First-principles data

Q: What does r2SCAN+D3(BJ) give for trigonal InGeS3 (P-31m, no. 162)?
A: The hole mass (harmonic mean over directions) is 0.540 m_e.

Q: What does HSEsol give for SnGeS4 (I-4) (remark: doubtful: it includes the strain energy of another functional's geometry)?
A: The energy of mixing from GeS2 and SnS2 in the I-42d structure is -4.376 meV/atom.

Task: estimate the SevenNet-0 (machine-learned potential) result for wolframite-type ScTaO4 (P2/c) (-0.75% biaxial strain in the (010) plane) (remark: without LO-TO splitting).
Answer: highest zone-center phonon 793 cm-1

Q: What does r2SCAN give for Cs3RbTe4 (Pm)?
A: The static dielectric constant is 8.3.

Q: What does r2SCAN give for monoclinic LaCuSnS3 (P21/m, no. 11) (under biaxial strain of -1% in the (001) plane) (remark: doubtful: it relaxed to a cell whose proportions differ from the given one's by over 8%)?
A: The calculated smallest direct gap is 1.941 eV.

Q: What does PBEsol give for monoclinic Co3PdNi8 (C2/m, no. 12)?
A: The bulk modulus is 229 GPa.

Q: What does MACE-MPA-0 (machine-learned potential) give for tetragonal BaRhGa (P4/nmm, no. 129) (remark: doubtful: it relaxed to a cell whose proportions differ from the given one's by over 8%)?
A: The shear modulus (Hill average) is 8.62 GPa, the Young's modulus (Hill average) is 20.20 GPa, the elastic constant C11 is 52.92 GPa, the elastic constant C12 is 13.49 GPa, the elastic constant C13 is 4.66 GPa and the elastic constant C33 is 3.35 GPa.

Task: estimate the PBEsol result for In3GaSb4 (I-42m).
Answer: calculated band gap 0.00 eV